DFT results

Formula  Space group  Functional  Result
CFeMn2Sn  P4/mmm  PBE  density of states within about 0.2 eV of the Fermi energy 0.889 states/eV per atom; spin polarization near EF -12.18 %; largest atomic spin magnetic moment 1.295 μB
MoN2Ru  P-3m1  PBEsol  density of states within about 0.2 eV of the Fermi energy 0.819 states/eV per atom; mean Fermi velocity ⟨vF⟩ 3.866 10⁵ m/s; G_Hill 123.5 GPa; aggregate Young's modulus Y (VRH) 333.1 GPa; c11 450.4 GPa; c12 303.4 GPa